Sr2Cu2IrO5 in C2/c / r2SCAN (remark: the magnetic order is undecided) / magnetic moment: 0.10 μB/atom
Mo9Mn3C4 in P63/mmc / r2SCAN / magnetic moment: 0.00 μB/atom
ZrRu$_2$O$_5$ in C2/c, No. 15 / r2SCAN / magnetic moment: 0.00 μB/atom
MgTiO$_2$ in C2, No. 5 / r2SCAN+U / magnetic moment: 0.00 μB/atom
PtMoS$_4$ in Pm, No. 6 / r2SCAN+rVV10 / magnetic moment: 0.00 μB/atom
Zr$_3$Ta$_2$N$_4$ in P6$_3$/mmc, No. 194 / PBEsol / magnetic moment: 0.00 μB/atom
TiW$_4$Ir$_3$ in P$\bar{6}$m2, No. 187 / r2SCAN / magnetic moment: 0.00 μB/atom
CoRu$_2$ in P$\bar{3}$m1, No. 164 / r2SCAN (remark: the magnetic order is undecided) / magnetic moment: 0.00 μB/atom
SrLaMnRhO$_6$ in R3, No. 146 / r2SCAN+U / magnetic moment: 0.30 μB/atom
ScGeO2(BO3) in P-1 / r2SCAN / magnetic moment: 0.00 μB/atom
BiAlO3 in Pca21 / r2SCAN / magnetic moment: 0.00 μB/atom
LaGaO2 in Pnma / r2SCAN / magnetic moment: 0.00 μB/atom
CaCr$_6$Sn in P2$_1$/m, No. 11 / r2SCAN / magnetic moment: 0.00 μB/atom
Ag$_2$HgZnF$_4$ in I$\bar{4}$2m, No. 121 / r2SCAN / magnetic moment: 0.00 μB/atom
Ni$_4$PdPt in P4/mmm, No. 123 / r2SCAN / magnetic moment: 0.66 μB/atom
MoCoPt$_2$ in C2/m, No. 12 / r2SCAN (remark: the magnetic order is undecided) / magnetic moment: 0.49 μB/atom